formula, space group, case, functional, remark, result
hexagonal Ag5Pt(10-10) surface, P-62m, 8.5 Å thick, r²SCAN+SOC, -, density of electronic states g(E) within roughly 0.2 eV on either side of the Fermi level 0.291 states/eV per atom
monoclinic HfIn2Se3, P2_1/m, "lead-for-indium substitution (PbIn) (6-fold site), 1-in-8 replacement", r²SCAN+rVV10, -, calculated highest occupied to lowest unoccupied eigenvalue gap 0.000 eV
monoclinic TiBaO3(001) surface, C2/m, 12.1 Å thick, MACE-MPA-0 (machine-learned potential), -, γ_surf 0.7 J m-2
monoclinic SnPbLi2S2Se2, C2, "arsenic-for-sulfur substitution (AsS), 1-in-8 replacement", HSE06, -, unit cell dimension a 10.83 Å; b-axis length 6.862 Å; unit-cell parameter c 6.758 Å; average distance from the dopant site to its 3 nearest neighbors 2.661 Å; relative change in mean atomic volume 1.543 %
Pb2O3, P21/c, -, HISS, -, calculated band gap 2.4 eV
tetragonal Sc2AsSe, P4/mmm, "neutral arsenic on the selenium site (AsSe), 32-atom supercell, referenced to the pure elements", HSE06, doubtful: it includes the strain energy of another functional's geometry, defect formation enthalpy ΔHf 0.3 eV
triclinic ordered RbSbS0.5Se1.5, P1, "bismuth-for-selenium substitution (BiSe) (site 2 of 3), 1-in-12 replacement", mBEEF, doubtful: it includes the strain energy of another functional's geometry, substitution energy E_sub 2.3 eV
rhombohedral In4BiCuSe8, R3m, "neutral indium monovacancy (VIn) (4-fold site), 28-atom supercell", PBEsol, "doubtful: the moment doesn't fit the electron count, so bands are partly filled on this k-mesh", net magnetic moment of the simulation cell (spin only) 0.698 μ_B; largest local magnetic moment (spin contribution) 0.086 μ_B
tetragonal InK4Cl5, I4/m, -, r2SCAN, -, electron band mass 0.62 m0
monoclinic Ga2InTeSe2, Cm, "2D form, 2 ML", r²SCAN+D3(BJ)-ATM, doubtful, EA 3.9 eV
orthorhombic AlGa2PtLa(100) surface, Imm2, 12.8 Å thick, rev-vdW-DF2, doubtful: it includes the strain energy of another functional's geometry, γ_surf 1.4 J m-2
Ba3Hf2ZrO9, P-3m1, "Cl substituting for O (next to 1 Hf and 1 Zr), 1 in 18", HSE06, doubtful: it includes the strain energy of another functional's geometry, substitution energy E_sub 4.7 eV
TaSn4Se10, P-3m1, "neutral Se vacancy (site 4 of 5), 45-atom cell, from the pure elements", HSE06+D3(BJ), doubtful: it includes the strain energy of another functional's geometry, defect formation enthalpy ΔHf 1.3 eV
cubic Cu7CaO12, Im-3, "neutral carbon interstitial (C_i), 40-atom supercell, referenced to the pure elements", PET-OMAD-S (machine-learned potential), -, defect formation enthalpy ΔHf -0.9 eV
triclinic Sn4Si4CGe7, P1, "gallium-for-silicon substitution (GaSi) (site 4 of 4), 1-in-8 replacement", PET-OMat-S (machine-learned potential), -, substitution energy E_sub 0.0 eV
hexagonal Al2Pt3, P6_3/mmc, -, SOGGA, doubtful: it includes the strain energy of another functional's geometry, E_form -0.8 eV atom⁻¹
RuRhCo, I4mm, "(100) surface, 9.2 Å film", PET-OMat-S (machine-learned potential), -, γ_surf 2.5 J m-2
rhombohedral AlFe3N4, R3m, "neutral iron monovacancy (VFe) (site 1 of 3), 32-atom supercell", LAK, doubtful, density of electronic states g(E) within roughly 0.4 eV on either side of the Fermi level 0.395 states/eV per atom; DOS spin polarization near EF 18.42 %; net magnetic moment of the simulation cell (spin only) 11.15 μ_B; largest local magnetic moment (spin contribution) 3.212 μ_B
SrPt3P, C2/m, "K substituting for Sr, 1 in 6", MS-B86bl, "doubtful: the cells may differ in a second way, such as a distortion that only some of them made, so their differences needn't come from the stated change", density of electronic states g(E) within roughly 0.4 eV on either side of the Fermi level 0.350 states/eV per atom
Sc4Au3In, R-3m, "(11-20) surface, 4.8 Å film", r²SCAN+SOC, -, work function Φ 3.9 eV
tetragonal ordered AlP0.5As0.5(110) surface, I-42d, 3.9 Å thick, HLE16, -, ionization potential (IP) 7.1 eV
tetragonal Ir8Mo23Cd, I-4m2, -, OFR2, -, density of electronic states g(E) within roughly 0.4 eV on either side of the Fermi level 0.979 states/eV per atom
orthorhombic SnZnCdO4, Pmma, "chlorine-for-oxygen substitution (ClO) (5-fold site), doped with 12.5% chlorine", r2SCAN, -, calculated largest energy gap near the Fermi level 0.360 eV; calculated highest occupied to lowest unoccupied eigenvalue gap 0.000 eV
monoclinic AgCa5, C2/m, "neutral calcium monovacancy (VCa) (10-fold site), 36-atom supercell", LDA, -, density of electronic states g(E) within roughly 0.4 eV on either side of the Fermi level 1.111 states/eV per atom